First-principles data

With HSE06 (partly with r2SCAN force constants) + T-matrix and Boltzmann transport, we obtain for substitutional P on the O site (P_O) in MgO (magnesia) (neutral charge state, 1 unpaired electron, defect concentration 1 × 10²⁰ cm⁻³, T = 300 K, RTA) (remark: the same calculation in r2SCAN missed its lab check; leaves out scattering by the defect's spin or reorientation; the change in the bonds probably reaches beyond the atoms calculated) a phonon frequency at 50% cumulative lattice thermal conductivity of 5.5 THz and a phonon mean free path at 50% cumulative thermal conductivity of 28 nm.
Calculations on a P interstitial (P_i) in GaAs (gallium(III) arsenide) (charge state +1, free-carrier scattering neglected, defect concentration 1 × 10²⁰ cm⁻³, T = 300 K, RTA) with r2SCAN + T-matrix and Boltzmann transport (remark: this method missed its lab check on dopants that give free carriers; the defect's scattering is probably a little low) yield a phonon frequency at 50% cumulative lattice thermal conductivity of 2.1 THz and a phonon mean free path at 50% cumulative thermal conductivity of 66 nm.
Calculations on substitutional H on the N site (H_N) in AlN (aluminium nitride) (charge state +2, free-carrier scattering neglected, defect concentration 1 × 10²⁰ cm⁻³, T = 300 K, RTA) with PBEsol (partly with r2SCAN force constants) + T-matrix and Boltzmann transport (remark: the same calculation in r2SCAN missed its lab check on dopants that give free carriers; the defect's scattering is probably a little low) yield a phonon frequency at 50% cumulative lattice thermal conductivity of 3.1 THz and a phonon mean free path at 50% cumulative thermal conductivity of 530 nm.
Calculations on a vacancy on Zn's site in ZnInGaO4 (IGZO) in R3m (ordered structure, -2 charge state, defect concentration 1×10²⁰ cm⁻³, 300 K, RTA, electron-phonon scattering neglected) with PBEsol (partly with r2SCAN force constants) + T-matrix and Boltzmann transport (remark: the same calculation in r2SCAN missed its lab check on dopants that give free carriers; the defect's scattering is probably a little low; the real, disordered material conducts heat much less well; a lower structure may have been missed; this charge state may not be the stable one) yield a phonon frequency at 50% cumulative lattice thermal conductivity of 1.3 THz and a phonon mean free path at 50% cumulative thermal conductivity of 240 nm.
With PBEsol (partly with r2SCAN force constants) + T-matrix and Boltzmann transport, we obtain for a vacancy on B's site in BN in F-43m (charge -3, no free-carrier scattering, 1e20 defects/cm³, 300 K, relaxation-time approximation) (remark: the same calculation in r2SCAN missed its lab check on dopants that give free carriers; the defect's scattering is probably a little low; a lower structure may have been missed; this charge state may not be the stable one) a phonon frequency at 50% cumulative lattice thermal conductivity of 7.2 THz and a phonon mean free path at 50% cumulative thermal conductivity of 440 nm.
With r2SCAN + T-matrix and Boltzmann transport, we obtain for N on C's site in C in Fd-3m (charge -1, no free-carrier scattering, 1e20 defects/cm³, 300 K, relaxation-time approximation) (remark: this method missed its lab check on dopants that give free carriers) a phonon frequency at 50% cumulative lattice thermal conductivity of 7.3 THz and a phonon mean free path at 50% cumulative thermal conductivity of 1000 nm.
With HSE06 (partly with r2SCAN force constants) + T-matrix and Boltzmann transport, we obtain for substitutional Ca on the Al site (Ca_Al) in sapphire (aluminium oxide) (charge state -1, free-carrier scattering neglected, defect concentration 1 × 10²⁰ cm⁻³, T = 300 K, RTA) (remark: the same calculation in r2SCAN missed its lab check on dopants that give free carriers; the defect's scattering is probably a little low) a phonon frequency at 50% cumulative lattice thermal conductivity of 4.1 THz and a phonon mean free path at 50% cumulative thermal conductivity of 54 nm.
Calculations on a Br substitutional (Br_Ge) in Ge (germanium) (charge state +1, free-carrier scattering neglected, defect concentration 1 × 10²⁰ cm⁻³, T = 300 K, RTA) with HSE06 (partly with r2SCAN force constants) + T-matrix and Boltzmann transport (remark: the same calculation in r2SCAN missed its lab check on dopants that give free carriers; rough, as its electronic state depends on the k-points; rough, as an atom is too loosely held to be harmonic) yield a phonon frequency at 50% cumulative lattice thermal conductivity of 0.86 THz and a phonon mean free path at 50% cumulative thermal conductivity of 950 nm.
With PBEsol (partly with r2SCAN force constants) + Boltzmann transport (3- and 4-phonon and isotope scattering), we obtain for alpha-gallia in R-3c (T = 300 K, BTE-RTA) a phonon frequency at 10% cumulative lattice thermal conductivity of 0.95 THz, a phonon frequency at 50% cumulative lattice thermal conductivity of 2.5 THz and a phonon frequency at 90% cumulative lattice thermal conductivity of 7.0 THz.
With r2SCAN + T-matrix and Boltzmann transport, we obtain for substitutional Ge on the C site (Ge_C) in 4H-carborundum (4H, C h-site, charge state 0, defect density 1e20 cm-3, 300 K, BTE-RTA) (remark: this method missed its lab check) a phonon frequency at 50% cumulative lattice thermal conductivity of 2.6 THz and a phonon mean free path at 50% cumulative thermal conductivity of 1600 nm.
Calculations on substitutional Al on the Ge site (Al_Ge) in zinc blende Ge0.5Si0.5 (ordered structure, -1 charge state, defect concentration 1×10²⁰ cm⁻³, 300 K, RTA, electron-phonon scattering neglected) with HSE06 (partly with r2SCAN force constants) + T-matrix and Boltzmann transport (remark: the same calculation in r2SCAN missed its lab check on dopants that give free carriers; the real, disordered material conducts heat much less well) yield a phonon frequency at 50% cumulative lattice thermal conductivity of 1.9 THz and a phonon mean free path at 50% cumulative thermal conductivity of 860 nm.
Calculations on a vacancy on B's site in zinc blende boron monophosphide (charge state -3, free-carrier scattering neglected, defect concentration 1 × 10²⁰ cm⁻³, T = 300 K, RTA) with PBEsol (partly with r2SCAN force constants) + T-matrix and Boltzmann transport (remark: the same calculation in r2SCAN missed its lab check on dopants that give free carriers; from a small supercell, whose images affect the defect strongly; a lower structure may have been missed; this charge state may not be the stable one) yield a phonon frequency at 50% cumulative lattice thermal conductivity of 2.8 THz and a phonon mean free path at 50% cumulative thermal conductivity of 940 nm.
Calculations on substitutional C on the In site (C_In) in c-indium sesquioxide (C2-symmetric In site, charge +1, C relaxed off the site, like an interstitial beside a vacancy, no free-carrier scattering, 1e20 defects/cm³, 300 K, relaxation-time approximation) with r2SCAN + T-matrix and Boltzmann transport (remark: this method missed its lab check on dopants that give free carriers; the defect's scattering is probably a little low; rough, as an atom is too loosely held to be harmonic) yield a phonon frequency at 50% cumulative lattice thermal conductivity of 1.2 THz and a phonon mean free path at 50% cumulative thermal conductivity of 160 nm.
Calculations on a Ni interstitial (Ni_i) in AlAs (aluminium arsenide) (charge state 0, defect concentration 1×10²⁰ cm⁻³, T = 300 K, within the RTA) with PBEsol (partly with r2SCAN force constants) + T-matrix and Boltzmann transport (remark: the same calculation in r2SCAN missed its lab check; rough, as an atom is too loosely held to be harmonic) yield a phonon frequency at 50% cumulative lattice thermal conductivity of 1.4 THz and a phonon mean free path at 50% cumulative thermal conductivity of 200 nm.
Calculations on substitutional Al on the In site (Al_In) in InP (indium(III) phosphide) (charge state 0, defect concentration 1×10²⁰ cm⁻³, T = 300 K, within the RTA) with HSE06 (partly with r2SCAN force constants) + T-matrix and Boltzmann transport (remark: the same calculation in r2SCAN missed its lab check) yield a phonon frequency at 50% cumulative lattice thermal conductivity of 1.3 THz and a phonon mean free path at 50% cumulative thermal conductivity of 580 nm.
Calculations on a H interstitial (H_i) in cubic boron monoarsenide (neutral charge state, 1 unpaired electron, defect concentration 1 × 10²⁰ cm⁻³, T = 300 K, RTA) with r2SCAN + T-matrix and Boltzmann transport (remark: this method missed its lab check; leaves out scattering by the defect's spin or reorientation; rough, as an atom is too loosely held to be harmonic) yield a phonon frequency at 50% cumulative lattice thermal conductivity of 4.4 THz and a phonon mean free path at 50% cumulative thermal conductivity of 220 nm.
With HSE06 (partly with r2SCAN force constants) + T-matrix and Boltzmann transport, we obtain for Sb on Ge's site in rutile GeO2 in P42/mnm (charge +1, no free-carrier scattering, 1e20 defects/cm³, 300 K, relaxation-time approximation) (remark: the same calculation in r2SCAN missed its lab check on dopants that give free carriers; the defect's scattering is probably a little low) a phonon frequency at 50% cumulative lattice thermal conductivity of 3.9 THz and a phonon mean free path at 50% cumulative thermal conductivity of 70 nm.
Calculations on a Br substitutional (Br_Si) in Si (elemental silicon) (charge state +1, free-carrier scattering neglected, defect concentration 1 × 10²⁰ cm⁻³, T = 300 K, RTA) with PBEsol (partly with r2SCAN force constants) + T-matrix and Boltzmann transport (remark: the same calculation in r2SCAN missed its lab check on dopants that give free carriers; rough, as its electronic state depends on the k-points) yield a phonon frequency at 50% cumulative lattice thermal conductivity of 1.3 THz and a phonon mean free path at 50% cumulative thermal conductivity of 1300 nm.